## amorphous In-Ga-Zn oxide (In:Ga:Zn = 1:4:1), O atom (neighbours Ga at 1.87 Å (which has 4 O), Ga at 1.94 Å (6 O), Zn at 1.95 Å (4 O), Zn at 2.39 Å (5 O)), defect-free, quenched sample 8, 1 eV broadening, energy scale calibrated to ZnO's measured peak
LAK with a full core hole on r2SCAN geometries results
remark: such values missed their lab check; a learned potential made the glass
onset of the O K-edge absorption (where the cross-section reaches 0.25 Mb): 532.74 eV
centroid of the O K-edge absorption (over 528 to 548 eV): 538.74 eV
peak energy of the O K-edge absorption (1st of 3 peaks): 535.2 eV
peak energy of the O K-edge absorption (2nd of 3 peaks): 537.3 eV
peak energy of the O K-edge absorption (3rd of 3 peaks): 539.3 eV